formula & system & functional & remark & E(TS) − E(adsorbed reactants) [eV] & ΔE$_{TS}$ vs. isolated reactants [eV] & reverse activation barrier with respect to the adsorbed final state [eV] \\
\hline
low-cristobalite SiO$_{2}$(101) carrying 4.9 single silanol (≡Si–OH) sites per nm² & etch step (*O)Si(CH3)3 + HF(g) + H2O(g) → *OH + H2O(g) + SiF(CH3)3(g) (HF breaking the last Si-O back bond, with H2O as the proton's relay), in-plane cell area of 1.63 nm² & HSE06-D3(BJ)//r2SCAN+rVV10 with a CCSD(T) cluster correction & r2SCAN+rVV10 missed its lab check on barriers & 1.79 & 0.45 & 1.57 \\